Simulation summary

When substitutional Ti–V_Rh pair diffusion along the Σ3 (112)[1$\bar{1}$0] symmetric tilt grain boundary in CsCl-type RhAl is calculated with r²SCAN (remark: not checked against measurements; not relaxed in its magnetic state), the segregation energy from the same defect in bulk RhAl (negative if bound) is -0.96 eV.